When La4YIn5 (space group P4/mmm) is calculated with rev-vdW-DF2, the DOS near EF (about ±0.2 eV) is 0.555 states/eV per atom.
We ran HISS on AlAu₂Hf(101̄0) (space group P6₃/mmc) (3.8 Å thick layer) and found that its DOS near EF (about ±0.2 eV) is 0.845 states/eV per atom.
When the (100) surface of Hf3CSb (space group Cmcm) (5.2 Å film) is calculated with r²SCAN, the DOS near EF (about ±0.2 eV) is 0.851 states/eV per atom.
When a (110)-oriented slab of CuSr₂ (with a thickness of about 8 Å) is calculated with EV93, the DOS near EF (about ±0.2 eV) is 1.026 states/eV per atom.
We ran HSE06 on Zr₂HfC₃(101̄0) (space group P3̄m1) (8.5 Å thick layer) and found that its DOS near EF (about ±0.2 eV) is 0.394 states/eV per atom.
When half-Heusler NiTiSb(1 1 0) (8.3 Å thick layer) is calculated with vdW-DF-C09, the DOS near EF (about ±0.2 eV) is 0.628 states/eV per atom.
We ran HSE12s on Sc5PtIn4 (space group P4/mmm) and found that its DOS near EF (about ±0.2 eV) is 0.571 states/eV per atom.
When ZnRhMg(0 0 1) (space group I4/mmm) (6.8 Å thick layer) is calculated with LDA (remark: doubtful), the DOS near EF (about ±0.2 eV) is 0.327 states/eV per atom.